[r2SCAN on HSE06 geometries] m-zirconium(IV) oxide, substitutional Be on the Zr site, charge -1, spin 1/2, about C1 symmetry, nucleus: Zr with 7 O at 2.04 to 2.27 Å, 2.27 Å from the atom with the most spin (remark: this charge is never the stable one): e²qQ/h (⁹¹Zr) = -24.7 MHz, site spin magnetisation (Voronoi-cell integration) = -0.006 electrons
[DD-PBE0 on HSE06 geometries] ordered Hf0.5Zr0.5O2 (Pc), pair made of substitutional La on the Hf site and substitutional Al on the Zr site, polar orthorhombic phase, Hf and Zr in alternate (001) planes, charge -1, spin 1/2, about C1 symmetry, nucleus: Zr with 7 O at 2.02 to 2.36 Å, 3.66 Å from the atom with the most spin (remark: this charge is never the stable one): e²qQ/h (⁹¹Zr) = -28.6 MHz, site spin magnetisation (Voronoi-cell integration) = -0.001 electrons
[HSE] zircon-type ZrSiO4, substitutional N on the O site, charge +2, spin 1/2, about C1 symmetry, nucleus: Zr with 8 O at 2.04 to 2.53 Å, 3.43 Å from the atom with the most spin (remark: a lower, rearranged state exists): e²qQ/h (⁹¹Zr) = -44.7 MHz, η = 0.40, site spin magnetisation (Voronoi-cell integration) = 0.005 electrons, s contribution to the site's PAW-sphere spin magnetisation = 0.001 electrons, PAW-sphere p spin population of the atom = 0.001 electrons, Nd↑ − Nd↓ in the atom's PAW sphere = 0.002 electrons
[DD-PBE0 on HSE06 geometries] monoclinic HfO2 (P21/c), Ti on Hf's site next to Zr on Hf's site, charge +1, spin 1/2, about C1 symmetry, nucleus: Zr with 7 O at 2.03 to 2.24 Å, part of the defect, 2.24 Å from the atom with the most spin (remark: not checked against measurements): e²qQ/h (⁹¹Zr) = -36.1 MHz